DFT results

We ran RPBE on r²SCAN geometries on the point defect Si_Al in RhAl in Pm-3m (chemical potentials bounded by the elemental phases or spontaneous vacancy formation, competing compounds not considered) (remark: not checked against measurements) and found that its solution energy of Si under Rh-rich conditions, relative to bulk Si is -0.88 eV and its solution energy of Si under Al-rich conditions, relative to bulk Si is 0.70 eV.
We ran PBEsol on r²SCAN geometries on W on Al's site in ScAl in Pm-3m (rich limits set by the pure elements or spontaneous vacancies, ignoring other compounds) (remark: not checked against measurements) and found that its solution energy of W under Sc-rich conditions, relative to bulk W is -0.30 eV and its solution energy of W under Al-rich conditions, relative to bulk W is 0.64 eV.
When the point defect Y_Si in CoSi2 in Fm-3m is calculated with RPBE on r²SCAN geometries (remark: not checked against measurements), the solution energy of Y relative to bulk Y and bulk Si is 1.87 eV.
We ran optB86b-vdW on r²SCAN geometries on the point defect Sn_i in TaC in Fm-3m (remark: not checked against measurements; it pushes an atom of C off its site) and found that its dissolution energy of Sn, referenced to bulk Sn is 12.80 eV.
When the point defect Cd_Mo in MoC in P-6m2 (chemical potentials bounded by the elemental phases or spontaneous vacancy formation, competing compounds not considered) is calculated with PBEsol on r²SCAN geometries (remark: not checked against measurements), the solution energy of Cd under Mo-rich conditions, relative to bulk Cd is 5.39 eV and the solution energy of Cd under C-rich conditions, relative to bulk Cd is 4.94 eV.
When the point defect Be_Al in Mo3Al in Pm-3n (chemical potentials bounded by the elemental phases or spontaneous vacancy formation, competing compounds not considered) is calculated with RPBE on r²SCAN geometries (remark: not checked against measurements), the solution energy of Be under Mo-rich conditions, relative to bulk Be is -0.11 eV and the solution energy of Be under Al-rich conditions, relative to bulk Be is 0.81 eV.
When interstitial Ir in Mo2C in Pbcn is calculated with PBEsol on r²SCAN geometries (remark: not checked against measurements; a lower, disordered structure isn't counted), the dissolution energy of Ir, referenced to bulk Ir is 5.70 eV.
We ran r²SCAN+rVV10 on one He atom in amorphous Y2O3 (at one cell's lowest site, centred 1.78 Å from the nearest atom of the undisturbed glass, closest contact He to O 2.42 Å) (remark: not checked against measurements; a learned potential made the glass; bonds of the glass change; counted from a lower form of the glass) and found that its solution energy (relative to the free gas, negative if bound) is 0.24 eV and its zero-point vibrational energy (ZPVE) correction to the solution energy is 0.05 eV.
We ran RPBE on r²SCAN geometries on Au on N's site in TaN in P-62m (remark: not checked against measurements; may not be converged with the cell's size) and found that its dissolution energy of Au with bulk Au and N2 as reference states is 8.61 eV.
We ran PBEsol on r²SCAN geometries on the point defect Cr_Al in PtAl2 in Fm-3m (chemical potentials bounded by the elemental phases or spontaneous vacancy formation, competing compounds not considered) (remark: not checked against measurements) and found that its solution energy of Cr under Pt-rich conditions, relative to bulk Cr is 0.75 eV and its solution energy of Cr under Al-rich conditions, relative to bulk Cr is 2.05 eV.
We ran r²SCAN on Ga on C's site in V2AlC in P63/mmc (remark: not checked against measurements) and found that its Ga impurity formation energy, referenced to bulk Ga and diamond is 5.52 eV.
We ran PBEsol on r²SCAN geometries on the point defect Pt_N in V2N in P-31m (lowest of the nonequivalent sites, elemental-reference or zero-vacancy-energy bounds for the rich limits, equilibrium with other compounds disregarded) (remark: not checked against measurements) and found that its solution energy of Pt under V-rich conditions, relative to bulk Pt is 3.39 eV and its solution energy of Pt under N-rich conditions, relative to bulk Pt is 6.76 eV.
We ran r²SCAN on r²SCAN+rVV10 geometries on one Ar atom in Sc2O3 glass (lowest-energy site in one cell, centered 2.08 Å from the nearest atom of the pristine glass, shortest contact Ar–O 2.66 Å) (remark: not checked against measurements; a learned potential made the glass; bonds of the glass change) and found that its solution energy (relative to the free gas, negative if bound) is 1.45 eV.
We ran PBEsol on r²SCAN geometries on Hf on Si's site in IrSi in Pnma (remark: not checked against measurements) and found that its solution energy of Hf relative to bulk Hf and bulk Si is 0.89 eV.
We ran RPBE on r²SCAN geometries on Ta on Al's site in Ni2Al3 in P-3m1 (the lowest of the inequivalent sites, rich limits set by the pure elements or spontaneous vacancies, ignoring other compounds) (remark: not checked against measurements) and found that its solution energy of Ta under Ni-rich conditions, relative to bulk Ta is 0.49 eV and its solution energy of Ta under Al-rich conditions, relative to bulk Ta is 1.48 eV.
We ran PBEsol on r²SCAN geometries on the point defect Hf_Si in Ti3SiC2 in P6_3/mmc (remark: not checked against measurements) and found that its solution energy of Hf relative to bulk Hf and bulk Si is 1.79 eV.
We ran optB86b-vdW on r²SCAN geometries on Fe on Hf's site in HfC in Fm-3m (remark: not checked against measurements) and found that its solution energy of Fe relative to bulk Fe and bulk Hf is 4.89 eV.
When the point defect Mo_Ru in Ru2Al3 in I4/mmm is calculated with PBEsol on r²SCAN geometries (remark: not checked against measurements), the solution energy of Mo relative to bulk Mo and bulk Ru is 1.90 eV.
We ran r²SCAN on an added Sb atom in a-Ru50Ti50 (inserted into the largest voids, then relaxed, average over sites) (remark: not checked against measurements; a learned potential made the glass) and found that its heat of solution relative to bulk Sb is 0.25 eV and its dissolution energy at the saddle point of the lowest-barrier hop, relative to bulk Sb is 1.15 eV.
When an added Li atom in a-WSi2 (inserted into the largest voids, then relaxed, average over sites) is calculated with r²SCAN (remark: not checked against measurements; a learned potential made the glass), the heat of solution relative to bulk Li is -0.45 eV.
When the point defect Os_i in NiSi in Pnma is calculated with PBEsol on r²SCAN geometries (remark: not checked against measurements; it pushes an atom of Ni off its site), the dissolution energy of Os, referenced to bulk Os is 1.34 eV.
When the point defect Nb_i in TiSi in Pnma is calculated with r²SCAN (remark: not checked against measurements; it pushes an atom of Ti off its site), the dissolution energy of Nb, referenced to bulk Nb is 5.31 eV.
We ran PBEsol on r²SCAN geometries on a K atom occupying a Ti lattice site in AlTi2N in P6_3/mmc (remark: not checked against measurements) and found that its solution energy of K relative to bulk K and bulk Ti is 6.03 eV.
When the point defect Li_i in Mo3Si in Pm-3n is calculated with RPBE on r²SCAN geometries (remark: not checked against measurements), the dissolution energy of Li, referenced to bulk Li is 5.02 eV.